- amorphous SiO2 with 4.1 F per nm², etch step (*O)3SiF + ClF3(g) → (*O)2SiF2 + *OClF2 (ClF3 breaking the Si-O back bond), at the Si that starts bonded to F at 1.56, O at 1.61, O at 1.62 and O at 1.64 Å, whose 1.64 Å bond breaks, 1.45 nm² cell: RPBE//r2SCAN+rVV10 (remark: not checked against measurements; one patch of a glass that a learned potential made; one site of one small amorphous model; the surface is metastable, as it has a lower form) reactant adsorption energy (negative if bound) 0.44 eV, ΔE (separated reactants → product) -0.65 eV, E(product) − E(separated reactants) at the best site found -1.25 eV
- amorphous ternary oxide containing gallium and zinc in a mole ratio of 1 to 2, Zn atom (neighbours O at 1.89, 1.92, 2.04 and 2.06 Å; nearest metal Zn at 2.51 Å; 1.93 Å from the defect) at an O vacancy (charge +2; the missing O was bonded to 1 Ga and 2 Zn; nearest metals Zn at 1.9 Å, Ga at 2.2 Å, Zn at 2.6 Å, Ga at 3.2 Å and Ga at 3.9 Å): DFT-r2SCAN (remark: such values missed their lab check; a learned potential made the glass; includes a lasting rearrangement of the glass) C_Q (e²qQ/h) of ⁶⁷Zn -25.6 MHz, EFG asymmetry parameter η 0.50